Calculations on Cl substituting for Sc at the Σ11 (113)[1-10] symmetric tilt grain boundary in L12 Al3Sc (1.81 solute atoms per nm²) with r2SCAN meta-GGA yield a nearest-neighbor Cl-Sc distance (shortest) of 2.39 Å, a nearest-neighbor Cl-Al distance (shortest) of 2.72 Å, a net atomic charge of the Cl solute from Bader analysis of -0.96 e and a Δδn (normal expansion, relative to clean GB) of -0.02 Å.
Calculations on Sc7Cl10 (C2/m) with rev-vdW-DF2 (remark: has imaginary modes; open d shells are described poorly without a U) yield a shortest Cl-Sc interatomic distance of 2.430 Å and a nearest-neighbour Sc-Sc distance of 3.109 Å.
With rev-vdW-DF2, we obtain for ScCl (R-3m) (remark: open d shells are described poorly without a U) a shortest Cl-Sc interatomic distance of 2.581 Å and a nearest-neighbour Sc-Sc distance of 3.211 Å.